Calculated properties

gaseous Se(NCO)2⁺, doublet, cation of: bis(isocyanato)selenium
functional: ωB97X-D3(BJ)
shortest centre–ligand Se–N bond distance: 1.738 Å
longest Se–N distance from the central atom to a ligand: 1.760 Å
angle N-Se-N: 101 deg

gaseous Se(NMe2)2⁺, doublet, cation of: bis(dimethylamido)selenium
functional: ωB97X-D3(BJ)
shortest centre–ligand Se–N bond distance: 1.743 Å
longest Se–N distance from the central atom to a ligand: 1.813 Å
angle N-Se-N: 105 deg